Simulation summary

* (11-20)-oriented InAl4N2P3 surface [R3m, no. 160], film thickness 5.5 Å: HSE12s+SOC calculated lowest direct band-gap energy E_dir 1.471 eV
* GeSiO4 [Cmmm], P substituting for O (next to 2 Ge and 1 Si), 1 in 32: r2SCAN+rVV10 substitution energy 9.13 eV
* Mg4Bi3 [I-43d, no. 220], neutral Bi interstitial, 28-atom supercell, Bi-rich conditions: DFT-r2SCAN defect formation enthalpy ΔH_f 1.20 eV
* (110)-oriented BaY2Ag3 surface [P4/mmm, no. 123], film thickness 5.2 Å: DFT-HSE06 (remark: doubtful: it includes the strain energy of another functional's geometry) γ_surf 0.74 J m⁻²
* SrMnRhGe2 [I-4m2]: DFT-PBEsol unit cell dimension a 4.108 Å, c 10.84 Å, crystal density 7.095 g cm⁻³, mean NN distance 2.599 Å, shortest nearest-neighbor distance 2.444 Å
* AgCu7 [Cmmm, no. 65]: AM05 DOS near E_F (about ±0.4 eV) 0.294 states/eV per atom
* Hf4ZrS4Se6 [Cm, no. 8]: rVV10 (remark: without LO-TO splitting) top zone-centre optical mode 297 cm^-1
* LiBa5Nb4O15 [R-3m, no. 166]: DFT-r2SCAN enthalpy of formation -3.14 eV/atom
* Pb3Sn2S3Se2 [Cm, no. 8], substitutional Sb impurity at the Se site (next to 6 Pb), sublattice concentration 1/6: DFT-HSE06 (remark: doubtful: it includes the strain energy of another functional's geometry) substitution energy 1.87 eV
* TiV3N2 [Imma, no. 74]: mBEEF DOS near E_F (about ±0.4 eV) 0.805 states/eV per atom
* (11-20)-oriented V3Ru4Zn surface [R-3m, no. 166], film thickness 4.2 Å: WC work function φ 4.47 eV
* (101)-oriented NbRh surface [P4/mmm, no. 123], film thickness 6.8 Å: HSE12s+SOC calculated band gap 0.00 eV [experiment: bulk NbRh (L1_0, P4/mmm): band gap = 0 eV (a metal, no gap)]